DFT results

When LiCdInSe3 (Cm) (-1.2% biaxial strain in the (001) plane) is calculated with PBEsol, the volume per atom is 26.2 A^3/atom.

When Sc1 W5 (No. 65) is calculated with r²SCAN, the volume per atom is 16.4 A^3/atom.